Simulation summary

Measurements on Al2S3 (P61) find a band gap of 4.1 eV. Within HSE06, monoclinic aluminium sulfide (space group No. 9) is found to have a calculated energy gap of 3.99 eV. cubic Co<sub>3</sub>Fe<sub>3</sub>Si<sub>2</sub> (space group No. 224) was studied in r2SCAN+rVV10, where its mass per unit volume equals 7.72 g/cc, its decomposition energy ΔE<sub>d</sub> (compound minus competing phases) equals -16 meV atom⁻¹, its energy of cohesion equals 5.32 eV atom⁻¹ and its DOS at E<sub>F</sub> equals 0.18 per eV per atom. Within r2SCAN+rVV10, orthorhombic HgAgSCl (space group No. 55) is found to have a ΔH<sub>f</sub> of -0.49 eV atom⁻¹. Within r2SCAN, CeCo4PdP3 (space group Cmcm) is found to have a mass per unit volume of 7.63 g/cc, a decomposition energy ΔE<sub>d</sub> (compound minus competing phases) of 101 meV atom⁻¹, an energy of cohesion of 4.79 eV atom⁻¹ and a DOS at E<sub>F</sub> of 0.34 per eV per atom. Experimentally, PbV2O6 (Pnma) has a density of 5.88 g/cm³. Within r2SCAN, monoclinic lead metavanadate (space group No. 12) is found to have a mass per unit volume of 5.72 g/cc, a decomposition energy ΔE<sub>d</sub> (compound minus competing phases) of 23 meV atom⁻¹ and an energy of cohesion of 5.52 eV atom⁻¹. Within r2SCAN+U, orthorhombic TiMnCl<sub>4</sub> (space group No. 74) is found to have a largest local moment of 4.50 μ_B and a magnetic polarization J of 0.24 T. cubic MnHgCs<sub>2</sub>Cl<sub>6</sub> (space group No. 225) was studied in r2SCAN+U, where its largest local moment equals 4.47 μ_B, its magnetic polarization J equals 0.00 T and its ferromagnetic stabilization energy relative to the lowest competing magnetic order equals -20.3 meV per magnetic atom. Within r2SCAN+rVV10, orthorhombic mercury(II) bromide iodide (space group No. 31) is found to have a ΔH<sub>f</sub> of -0.44 eV atom⁻¹. Within r2SCAN, tetragonal Co<sub>2</sub>Sr<sub>3</sub>N<sub>4</sub> (space group No. 139) is found to have a mass per unit volume of 4.62 g/cc, a decomposition energy ΔE<sub>d</sub> (compound minus competing phases) of 72 meV atom⁻¹ and an energy of cohesion of 4.31 eV atom⁻¹. Within PBE, monoclinic Sn<sub>3</sub>TlAuRb<sub>4</sub> (space group No. 9) is found to have a ΔH<sub>f</sub> of -0.30 eV atom⁻¹. orthorhombic BaTlO<sub>2</sub>Br (space group No. 63) was studied in HSE06, where its V/N equals 25.1 A^3/atom. cubic Ac<sub>2</sub>RaO<sub>4</sub> (space group No. 227) was studied in HSE06, where its magnetic moment per atom equals 0.00 μB/atom. Within r2SCAN, trigonal Al<sub>2</sub>Cu<sub>2</sub>Si (space group No. 164) is found to have a V/N of 14.4 A^3/atom. triclinic SnS<sub>4</sub> (space group No. 1) was studied in the RPA on formation and cohesion (on PBEsol's orbitals), where its E<sub>coh</sub> (RPA) equals 3.04 eV atom⁻¹. Within r2SCAN, triclinic V<sub>2</sub>ZrLi<sub>2</sub>O<sub>5</sub> (space group No. 2) is found to have a V/N of 9.6 A^3/atom. rhombohedral Zn<sub>6</sub>Cu<sub>9</sub>Mn<sub>2</sub>Ce<sub>2</sub> (space group No. 166) was studied in PBE, where its V/N equals 15.0 A^3/atom. monoclinic BiKO<sub>2</sub> (space group No. 15) was studied in DD-r2SCANH with spin-orbit coupling, where its DD-r2SCANH minimum direct gap minus fundamental gap equals 0.00 eV. Within r2SCAN+U, monoclinic SnCoKO<sub>4</sub> (space group No. 10) is found to have a magnetic moment per atom of 0.00 μB/atom. Within r2SCAN, orthorhombic VLi<sub>2</sub>H<sub>4</sub> (space group No. 55) is found to have a magnetic moment per atom of 0.00 μB/atom. triclinic Co<sub>2</sub>Ag<sub>3</sub>F<sub>7</sub> (space group No. 1) was studied in r2SCAN+U, where its V/N equals 13.0 A^3/atom. monoclinic WPbBaO<sub>5</sub> (space group No. 12) was studied in PBEsol, harmonic, where its PBEsol frequency of the lowest zone-center optical mode (imaginary given as negative) equals 44 cm-1, its PBEsol wavenumber of the highest mode at q = 0 with no LO-TO correction equals 890 cm-1, its min ω<sub>ph</sub>(q) over cell-doubling q (PBEsol, < 0 if imaginary) equals -17 cm-1, its most negative imaginary-mode wavenumber calculated with the PBEsol functional (0 if none) equals -17 cm-1 and its ω<sub>max</sub> (PBEsol phonons) equals 895 cm-1. Within r2SCAN+rVV10, monoclinic BeAs<sub>2</sub> (space group No. 15) is found to have a ν of the most intense IR absorption of 542 cm-1, a band strength A of the most intense infrared absorption of 52 km/mol per formula unit, a summed intensity of all IR-active modes per unit volume of 3.41 km/mol per Å³, a strongest IR peak intensity normalized to the sum of all IR intensities of 27 % and a frequency of the highest optical mode at q = 0 neglecting LO–TO splitting of 607 cm-1. triclinic VLi<sub>2</sub>O<sub>3</sub> (space group No. 2) was studied in r2SCAN+U, where its calculated energy gap equals 1.39 eV. triclinic TcMnO<sub>3</sub> (space group No. 2) was studied in r2SCAN+U, where its largest local moment equals 4.04 μ_B, its magnetic polarization J equals 0.00 T and its ferromagnetic stabilization energy relative to the lowest competing magnetic order equals -116 meV per magnetic atom.